{"formula": "lone Ni adatom on 1.5% biaxially compressed Pt(111)", "xc": "r2SCAN+rVV10", "adatom–Pt bond length (shortest) at the lowest-barrier diffusion transition state [Å]": 2.37, "Δz from the clean surface's topmost atom, at the saddle point of the hop with the lowest activation energy [Å]": 1.84, "Bader charge at the saddle point of the lowest-barrier hop [e]": 0.54, "size of the adatom's Hirshfeld spin moment at the activated state of the easiest hop [μB]": 1.31}
{"formula": "amorphous In-Ga-Zn-O (In:Ga:Zn = 2:1:3)", "case": "In atom (bonded to 6 O; 2.81 Å from the defect) at interstitial H (charge -1; as a hydroxyl; nearest metals Zn at 2.3 Å, Zn at 2.4 Å, Zn at 2.5 Å, Zn at 2.6 Å and In at 2.8 Å)", "xc": "HSE06 on r2SCAN geometries", "remark": "such values missed their lab check, which had only other elements; a learned potential made the glass; metals trap two of the electrons, and in HSE06 such forms are almost never as stable as charge +1; includes a lasting rearrangement of the glass; the sign means little, as η is near 1", "¹¹⁵In NMR quadrupolar coupling parameter C_Q [MHz]": -149}
{"formula": "osmium monosilicide", "sg": "Pm-3m", "case": "unsupported 0.42-nm-thick nanosheet with (110) faces, made, 2-atomic-layer film with current flowing along [1-10] at 300 K", "xc": "PBEsol on rescaled r2SCAN geometries", "remark": "not checked against measurements", "ballistic conductance divided by width (G_b/W) [G₀/nm]": 6.89, "ballistic conductance per unit cross-sectional area [×10¹⁵ S/m²]": 1.29, "ballistic conductance per unit area relative to bulk": 2.73, "ratio of electrical conductivity to that of the bulk for a common constant relaxation time": 1.25}
{"formula": "gaseous V(NtBu)Cl3", "case": "name: (tert-butylimido)trichlorovanadium", "xc": "binary-encounter-Bethe (BEB) theory on G0W0 levels//ωB97X-D3(BJ)", "remark": "not checked against measurements", "total cross section for ionization by electron impact at 100 eV [Å²]": 26.0, "total cross section for ionization by electron impact at 200 eV [Å²]": 20.6, "total cross section for ionization by electron impact at 500 eV [Å²]": 12.1, "total cross section for ionization by electron impact at 1000 eV [Å²]": 7.30}